When the (100) surface of LaSi [Cmcm] (11.5 Å film) is calculated with r2SCAN meta-GGA (remark: doubtful: it includes the strain energy of another functional's geometry), the surface energy is 1.34 J/m2.
When the (311) surface of antifluorite Mg2Ge [Fm-3m] (17.3 Å film) is calculated with PET-OMat-S (machine-learned potential), the surface energy is 1.03 J/m2.
When the (11-20) face of Ga1 N1 (slab thickness = 8.0 Å) is calculated with DFT (PBEsol), the surface energy is 1.88 J/m2.
We ran PET-MAD-S 1.6+D3(BJ) (machine-learned potential) on the (010) face of Li3 O6 Sb1 Zn2 [C2/m] (slab thickness = 4.5 Å) and found that its surface energy is 1.41 J/m2.
When the (11-20) face of Ge2 Ni3 [P-6m2] (slab thickness = 5.8 Å) is calculated with PET-OMat-S (machine-learned potential), the surface energy is 1.22 J/m2.
We ran PET-OMat-S (machine-learned potential) on the (001) face of Ni1 Pd1 Si2 [P2_1/m] (slab thickness = 17.8 Å) and found that its surface energy is 1.43 J/m2.
We ran DFT (PBEsol) on the (10-10) surface of wurtzite HgTe [P63mc] (12.0 Å film) and found that its surface energy is 0.15 J/m2.
We ran DFT (PBEsol) on the (010) face of C4 Pd1 Pt1 Rb4 [C2/m] (slab thickness = 5.3 Å) and found that its surface energy is 0.24 J/m2.
When the (100) face of As4 C1 Zr4 [I4/mmm] (slab thickness = 7.0 Å) is calculated with SevenNet-0 (machine-learned potential), the surface energy is 0.76 J/m2.
When the (100) face of B2 In1 Sb3 [Imm2] (slab thickness = 5.9 Å) is calculated with DFT (PBE), the surface energy is 0.55 J/m2.
We ran DFT (PBE) on the (010) surface of WVO4 [Cmmm] (10.3 Å film) and found that its surface energy is 0.76 J/m2.
When the (001) surface of LaNbO4 [I41/a] (11.7 Å film) is calculated with DFT-LDA (remark: doubtful: it includes the strain energy of another functional's geometry), the surface energy is 0.91 J/m2.
When the (010) face of Ba1 O2 S2 Sr1 Zn2 [Amm2] (slab thickness = 3.9 Å) is calculated with DFT (PBEsol), the surface energy is 0.55 J/m2.
We ran DFT (PBE) on the (100) face of Ag2 S1 [Cmcm] (slab thickness = 7.0 Å) (remark: doubtful: it includes the strain energy of another functional's geometry) and found that its surface energy is 0.31 J/m2.
When the (100) face of As1 Mo2 P1 [Pmn2_1] (slab thickness = 6.6 Å) is calculated with DFT-LDA (remark: doubtful: it includes the strain energy of another functional's geometry), the surface energy is 2.17 J/m2.
We ran DFT (PBEsol) on the (11-20) face of Ba1 Ga4 Sn1 [P3m1] (slab thickness = 4.8 Å) and found that its surface energy is 0.55 J/m2.
When the (11-20) face of La1 Y1 [P-6m2] (slab thickness = 7.1 Å) is calculated with SevenNet-0 (machine-learned potential), the surface energy is 0.48 J/m2.
We ran DFT (PBEsol) on the (110) face of Ga1 P1 (slab thickness = 13.5 Å) and found that its surface energy is 0.89 J/m2. As measured, the (110) surface of Ga1 P1 (F-43m) has a surface energy of 1.9 J/m² (zinc-blende, (110) face).
We ran DFT (PBE) on the (100) face of S2 V1 [P4_2/mnm] (slab thickness = 11.3 Å) (remark: doubtful: it includes the strain energy of another functional's geometry) and found that its surface energy is 0.26 J/m2.
We ran DFT (PBEsol) on the (010) surface of Ga [Cmce] (11.5 Å film) and found that its surface energy is 1.01 J/m2. As measured, Ga (Cmce) has a mean surface energy of 0.77 J/m² (293 K).
We ran r2SCAN meta-GGA on the (110) surface of Pb4SnSe5 [I4/mmm] (6.1 Å film) (remark: doubtful: it includes the strain energy of another functional's geometry) and found that its surface energy is 0.15 J/m2.
We ran LAK on the (010) face of Ge1 O4 Ti1 [Cmmm] (slab thickness = 13.0 Å) (remark: doubtful: it includes the strain energy of another functional's geometry) and found that its surface energy is 1.13 J/m2.
We ran DFT (PBEsol) on the (110) face of wakefieldite (YVO4) (slab thickness = 5.0 Å) and found that its surface energy is 0.78 J/m2.
When the (11-20) face of Gd1 Rb1 S2 [R-3m] (slab thickness = 8.1 Å) is calculated with PET-OMat-S+D3(BJ) (machine-learned potential), the surface energy is 0.77 J/m2.
When the (111) face of Ag (slab thickness = 12.0 Å) is calculated with PET-OMAD-S (machine-learned potential), the surface energy is 0.98 J/m2. In the lab, Ag (Fm-3m) shows a mean surface energy of 1.1 J/m² (solid-vapour, at the melting point).
We ran r2SCAN meta-GGA on the (001) surface of FeB-type MnB [Pnma] (4.1 Å film) (remark: doubtful: it includes the strain energy of another functional's geometry) and found that its surface energy is 3.40 J/m2.
We ran r2SCAN meta-GGA on the (110) face of zinc-blende HgSe (slab thickness = 8.7 Å) and found that its surface energy is 0.17 J/m2.
We ran DFT-LDA on the (11-20) surface of B2NP [R3m] (7.2 Å film) and found that its surface energy is 0.87 J/m2.
We ran optB88-vdW on the (110) surface of NaBi [P4/mmm] (12.2 Å film) and found that its surface energy is 0.40 J/m2.
We ran DFT (PBE) on the (010) surface of WMoSi4 [P21/m] (9.1 Å film) and found that its surface energy is 2.21 J/m2.
When the (110) face of C2 Hf1 Nb1 [P4/mmm] (slab thickness = 9.1 Å) is calculated with DFT-LDA (remark: doubtful: it includes the strain energy of another functional's geometry), the surface energy is 1.86 J/m2.
We ran RPBE on the (10-10) face of Mg1 S1 [P6_3mc] (slab thickness = 10.4 Å) (remark: doubtful: it includes the strain energy of another functional's geometry) and found that its surface energy is 0.63 J/m2.